r2SCAN+rVV10 predicts that an unsupported (001) nanosheet comprising 2 cationic layers of t-ZrO₂ (P42/nmc) (indices referred to a 3.6 × 3.6 × 5.2 Å cell, in-plane lattice parameters optimized, as-cut areas used, clean surfaces) (remark: not checked against measurements; the k-mesh can miss a band edge) has an electron affinity from the bulk CBM, averaged over both surfaces of 3.32 eV. one-shot HSE06 on r2SCAN+rVV10 orbitals and geometries gives a slab model of the monoclinic Hf₀.₅Zr₀.₅O₂ (-111) surface (P21/c, free-standing, 5 cation layers) (cations ordered in alternating Hf and Zr planes, 5 H₂O per surface, in-plane cell area 44 Å²) (remark: not checked against measurements; some molecules are loosely bound and turn easily; sensitive to the arrangement of H; the k-mesh can miss a band edge) an electron affinity from the bulk band edge for the surface with the higher vacuum level of 1.22 eV and a bulk-referenced electron affinity (lower-vacuum-level side) of 1.13 eV. one-shot HSE06 on r2SCAN+rVV10 orbitals and geometries predicts that a slab model of the monoclinic HfO₂ (111) surface (P21/c, free-standing, 5 cation layers) (double-sided H₂O adsorption, 5 per side per 49 Å² cell) (remark: not checked against measurements; some molecules are loosely bound and turn easily; sensitive to the arrangement of H; the k-mesh can miss a band edge) has an electron affinity from the bulk CBM, averaged over both surfaces of 0.34 eV.